Computed values

Pt_n cluster (n = 4) adsorbed on a 1T-phase PtSe2 monolayer, most stable three-dimensional or standing geometry by r2SCAN+rVV10 -> shortest Pt-Pt internuclear distance in the cluster 2.52 Å, nearest-neighbour distance to surface Se 2.30 Å, cluster charge by Bader (QTAIM) partitioning -0.21 e, Hirshfeld net spin population N↑ − N↓ of the cluster 1.7 Bohr magnetons, cluster–support adhesion energy, E_adh (gas-phase cluster fixed in the adsorbed geometry as reference, positive for binding) 5.34 eV
Pt_6 on clean RuAl(110), most stable three-dimensional or standing geometry by DFT (PBEsol) -> shortest Pt-Pt internuclear distance in the cluster 2.60 Å, nearest-neighbour distance to surface Al 2.34 Å, cluster charge by Bader (QTAIM) partitioning -2.89 e, Hirshfeld net spin population N↑ − N↓ of the cluster 0.0 Bohr magnetons, cluster–support adhesion energy, E_adh (gas-phase cluster fixed in the adsorbed geometry as reference, positive for binding) 16.87 eV
Pt_3/ML-MoSe2 (ML = monolayer), most stable three-dimensional or standing geometry by r2SCAN+rVV10 -> shortest Pt-Pt internuclear distance in the cluster 2.45 Å, nearest-neighbour distance to surface Se 2.45 Å, cluster charge by Bader (QTAIM) partitioning -0.23 e, Hirshfeld net spin population N↑ − N↓ of the cluster 0.0 Bohr magnetons, cluster–support adhesion energy, E_adh (gas-phase cluster fixed in the adsorbed geometry as reference, positive for binding) 3.20 eV
a 4-atom Pt cluster on monolayer MoTe2, lowest flat-lying form by r2SCAN+rVV10 -> shortest Pt-Pt internuclear distance in the cluster 2.62 Å, nearest-neighbour distance to surface Te 2.54 Å, cluster charge by Bader (QTAIM) partitioning -1.27 e, Hirshfeld net spin population N↑ − N↓ of the cluster 0.0 Bohr magnetons, cluster–support adhesion energy, E_adh (gas-phase cluster fixed in the adsorbed geometry as reference, positive for binding) 5.90 eV